Compound & Symmetry & System & Functional & Remark & Defect formation energy [eV] \\
\hline
fcc Ir & Fm-3m & neutral Ir interstitial, 27-atom cell, from the pure elements & GFN1-xTB (tight binding) & - & 4.9 \\
Y$_{4}$Rh$_{3}$Pt & P4/mmm & neutral Rh vacancy (site 2 of 3), 32-atom cell, from the pure elements & HSE06 & doubtful: it includes the strain energy of another functional's geometry & 1.6 \\
Ti$_{2}$NbMo$_{5}$ & I4/mmm & neutral antisite Nb on the Mo sublattice (next to 8 Mo), 32-atom cell, from the pure elements & SOGGA11 & doubtful: it includes the strain energy of another functional's geometry & 0.0 \\
P & Amm2 & neutral lattice vacancy (site 3 of 4), 24-atom cell, from the pure elements & LDA & doubtful: it includes the strain energy of another functional's geometry & 1.9 \\
Au$_{3}$Al$_{2}$ & R$\bar{3}$m & neutral interstitial Au, 35-atom cell, Au-rich & r2SCAN+SOC & doubtful: it includes the strain energy of another functional's geometry & 1.2 \\
Lu$_{2}$GeSiO$_{7}$ & Cm & neutral O vacancy (site 1 of 5), 33-atom cell, from the pure elements & PBEsol+D3(BJ) & doubtful: it includes the strain energy of another functional's geometry & 3.9 \\
ordered Cd$_{0.6}$Zn$_{0.4}$Se$_{0.8}$Te$_{0.2}$ & Imm2 & neutral Se vacancy (next to 3 Cd and 1 Zn), 30-atom cell, from the pure elements & r2SCAN & - & 2.9 \\
PdAu$_{2}$Al$_{6}$ & C2/m & neutral Au vacancy, 45-atom cell, from the pure elements & LDA & doubtful: it includes the strain energy of another functional's geometry & 2.9 \\
Zr2AgAl & P4/mmm & neutral Al interstitial, 32-atom cell, from the pure elements & PET-OMAD-S (machine-learned potential) & - & 1.9 \\
Mg$_{4}$RhPd$_{2}$Au & R$\bar{3}$m & neutral antisite Au on the Rh sublattice, 32-atom cell, from the pure elements & PBEsol & doubtful & -0.4 \\
La$_{2}$RhSi$_{3}$ & P6/mmm & neutral Rh vacancy, 24-atom cell, from the pure elements & PBEsol & - & 2.2 \\
CaAg$_{2}$IrF$_{8}$ & P2/m & neutral Ag vacancy, 36-atom cell, from the pure elements & PBEsol & - & 0.1 \\